First-principles data

Task: estimate the r²SCAN result for Mg<sub>4</sub>La<sub>4</sub>CdHg<sub>3</sub>In<sub>4</sub> [P-43m].
Answer: compression modulus 52 GPa

Task: estimate the GGA-PBEsol result for MnZr<sub>3</sub>O [Cmcm].
Answer: compression modulus 168 GPa

Q: What does r²SCAN give for W<sub>2</sub>MoSi<sub>2</sub> [P4/mbm]?
A: The compression modulus is 260 GPa.

Task: estimate the rev-vdW-DF2 result for Mn<sub>2</sub>GeBr<sub>6</sub> [P-31m].
Answer: compression modulus 20 GPa

Task: estimate the SevenNet-0 (machine-learned potential) result for MoSn2 [Fddd].
Answer: compression modulus 108 GPa

Task: estimate the GGA-PBEsol result for Sb [Pm-3m].
Answer: compression modulus 63 GPa
In experiments on Sb (trigonal, R-3m), the bulk modulus is 42 GPa.

Q: What does PET-OMAD-S (machine-learned potential) give for CaPdAl6 [P4/mmm]?
A: The compression modulus is 73 GPa.

Q: What does GGA-PBEsol give for SrMgAl<sub>3</sub> [I-4m2]?
A: The compression modulus is 51 GPa.